InTaO4 in Cmmm
functional: r2SCAN meta-GGA
ρ_calc: 8.06 g cm⁻³
energy relative to competing phases: 52 meV/atom
E_coh per atom: 6.20 eV per atom

magnesium metaborate in C2/c, #15
functional: r2SCAN meta-GGA
ρ_calc: 3.33 g cm⁻³
energy relative to competing phases: 34 meV/atom
E_coh per atom: 6.36 eV per atom

La8RuIr24Al15 in Cmm2, #35
functional: r2SCAN meta-GGA
ρ_calc: 12.29 g cm⁻³
energy relative to competing phases: 78 meV/atom
E_coh per atom: 6.33 eV per atom
DOS at E_F: 0.53 per eV per atom

La2Ni4GaSi3 in P-4m2, #115
functional: r2SCAN meta-GGA
ρ_calc: 6.76 g cm⁻³
energy relative to competing phases: 14 meV/atom
E_coh per atom: 5.06 eV per atom
DOS at E_F: 0.68 per eV per atom